At the DFT-PBEsol level, the (100) surface of tetragonal Fe1 Ge2 Ru1 Sr1 [I-4m2] (4.1 Å thick film) shows a calculated band gap of 0.00 eV. At the HISS level, tetragonal Nb2 Sc1 Si2 [P4/mbm] shows a calculated band gap of 0.00 eV. According to PET-MAD-S 1.6 (machine-learned potential), a neutral tantalum-on-molybdenum antisite (TaMo) (next to 4 Mo and 4 Ta) in rhombohedral Mo3 Ta2 [R-3m] (in the tantalum-rich limit, using a cell of 35 atoms) has a formation enthalpy of -0.26 eV. At the CAM-B3LYP level, tetragonal Cl1 Na3 O4 W1 [P4/nmm] shows a calculated widest gap in the density of states around EF of 9.306 eV and a calculated electronic gap between occupied and empty levels of 9.306 eV. At the PBEsol+DMFT level, orthorhombic Cu3 O5 Sr2 [Cmmm] shows a largest screened d-shell local moment in the paramagnetic phase of 0.347 Bohr magnetons, a largest instantaneous d-shell magnetic moment of 0.908 Bohr magnetons and an effective mass enhancement of 3.153. At the HSEsol level, the (100) surface of MgSO4 [I-4] (13.1 Å film) shows an electron affinity (EA) of 2.82 eV. According to DFT-PBEsol, Ge substituting for As (3-fold site) in Ga2B3N3As2 [Cm] (16.7% Ge) has a near-Fermi-level density of states (DOS, window half-width ≈ 0.4 eV) of 0.112 states/eV per atom. At the MVS level, a neutral phosphorus vacancy (VP) (site 2 of 4) in monoclinic As1 B7 P4 Sb2 [Cm] (28-atom host supercell) (remark: doubtful: the cell, or its vacuum, may be too small for this result) shows a calculated widest gap in the density of states around EF of 0.358 eV.